Within LDA, Re3S4Cl (space group P-1) ((001)-plane biaxial strain: -1.5%) is found to have a directional harmonic mean hole mass ⟨1/m_h*⟩⁻¹ of 0.697 mₑ. ZnNSe3 (space group C2/m) was studied in LDA, where its enthalpy of formation equals 0.19 eV per atom. Zn4SbB3O10 (space group Cm) (+2% uniaxial strain along [100]) was studied in GGA-PBE, where its maximum distance from B to its first-shell neighbors equals 1.397 Å and its mean transverse normal strain equals -0.623 %. Within GGA-PBE, Bi4PO4Cl (space group C2/m) is found to have an average electron effective mass of 0.20 mₑ. Within LDA, a sheet of SnO (-0.5% biaxial strain in its plane) is found to have a softest optical mode frequency at q = 0 (negative if unstable) of 94.73 cm-1. Within GGA-PBE, LiAgGa2 (space group Fm-3m) is found to have an enthalpy of formation of -0.18 eV per atom. Al4P2AsSb (space group P-42m) was studied in MACE-MPA-0+D3(BJ) (machine-learned potential), where its Voigt–Reuss–Hill shear modulus equals 37.41 GPa, its Young's modulus (Voigt–Reuss–Hill average) equals 98.23 GPa, its second-order elastic constant C11 equals 116.8 GPa, its second-order elastic constant C12 equals 71.83 GPa, its second-order elastic constant C13 equals 71.91 GPa and its second-order elastic constant C33 equals 123.1 GPa. VHfS4 (space group C2/m) was studied in LDA (remark: doubtful), where its volume equals 17.9 A^3/atom.